Calculated properties

Calculations on a surface Si atom (bonded to Si and 4 Ti, and to Ti of the adsorbate; 0.1 Å below the adsorbate-free surface's top heavy atom; one of 2 alike) beside intact adsorbed TiF4 on bare C54-TiSi2(001) (coverage 0.64 per nm²) with PBEsol ΔSCF on r2SCAN+rVV10 geometries (remark: its lab check passed, but had no case like this; the thin slab distorts; the surface is metastable, as it has a lower form) yield a Si 2p3/2 core-level binding energy relative to EF (calibrated against one experimental peak) of 99.13 eV and a XPS chemical shift of Si 2p3/2 from the substrate component of -0.03 eV. With HSE06 ΔSCF on r2SCAN+rVV10 geometries, we obtain for a surface Si atom (bonded to Cl and 2 Si, and to F of the adsorbate; 1.9 Å below the adsorbate-free surface's top heavy atom; one of 2 alike) beside reacted SF4 (split into F2S (with no bond to the surface) and 2 × F (on Si)) on Cl/Si(100)-(2×1) (1 ML, one Cl per dimer atom) (adsorption density 0.85 nm⁻²) (remark: its lab check passed, but had no case like this; other products may be lower) a BE(Si 2p3/2) relative to E_vac of the surface prior to adsorption (single-line experimental calibration) of 107.09 eV and a XPS chemical shift of Si 2p3/2 from the substrate component of 2.02 eV. Calculations on a surface Si atom (bonded to 3 N, and to N of the adsorbate; 0.2 Å below the adsorbate-free surface's top heavy atom) beside intact adsorbed SiMe3(NHSiMe3) on clean β-Si3N4(0001) slab (adsorption density 0.67 nm⁻²) with HSE06 ΔSCF on r2SCAN+rVV10 geometries (remark: its lab check passed, but had no case like this; the surface is metastable, as it has a lower form; at best metastable, as a reacted form is lower) yield a BE(Si 2p3/2) relative to E_vac of the surface prior to adsorption (single-line experimental calibration) of 107.05 eV and a XPS chemical shift of Si 2p3/2 from the substrate component of 0.24 eV. With r2SCAN ΔSCF on r2SCAN+rVV10 geometries, we obtain for a surface Si atom (bonded to 2 Ge, and to 2 O of the adsorbate; 1.2 Å below the adsorbate-free surface's top heavy atom) beside intact adsorbed RuO4 on Cl/Si0.5Ge0.5(100)-(2×1) with two Cl per dimer, one on each atom (adsorption density 0.82 nm⁻²) (remark: its lab check passed, but had no case like this; one random arrangement of the alloy; at best metastable, as a reacted form is lower; a bond of the surface opens) a BE(Si 2p3/2) relative to E_vac of the surface prior to adsorption (single-line experimental calibration) of 106.55 eV, a XPS chemical shift of Si 2p3/2 from the substrate component of 1.24 eV, an initial-state contribution to the Si 2p3/2 core-level shift relative to the substrate peak of 0.74 eV and a core-hole screening contribution to the Si 2p3/2 BE shift relative to the substrate signal of 0.50 eV. With HSE06 ΔSCF on r2SCAN+rVV10 geometries, we obtain for a Si atom (in Cl5Si2; bonded to 2 Cl and Si, and to 3 O of the surface) of the adsorbed product of the step O-H* + Si2Cl6 → O-Si(SiCl3)Cl2* + HCl (SiCl3 = trichlorosilyl) on HfO2(001) (monoclinic, hydroxylated, bridging OH at 7.6 nm⁻²) (adsorption density 0.95 nm⁻²) (remark: its lab check passed, but had no case like this; the product may have lower forms) a BE(Si 2p3/2) relative to E_vac of the surface prior to adsorption (single-line experimental calibration) of 107.34 eV.